Simulation summary

We ran r2SCAN (on a learned potential's structures, which DFT didn't relax again where its forces were small, with any size correction from that potential's own relaxations) on orthorhombic Na2CrO4 (space group Fddd, orthorhombic) (ion: H, by: interstitial, directions: 1) and found that its lowest energy barrier for long-range migration of interstitial H is 0.41 eV. We ran r2SCAN (on a learned potential's structures, which DFT didn't relax again where its forces were small, with any size correction from that potential's own relaxations) on orthorhombic CaMg7O8 (space group Fmmm, orthorhombic) (ion: H, by: interstitial, directions: 1) and found that its lowest energy barrier for long-range migration of interstitial H is 0.2 eV. When orthorhombic Al2TiO5 (space group Pnma, orthorhombic) (ion: H, by: interstitial, directions: 1) is calculated with r2SCAN (on a learned potential's structures, which DFT didn't relax again where its forces were small, with any size correction from that potential's own relaxations), the lowest energy barrier for long-range migration of interstitial H is 0.32 eV.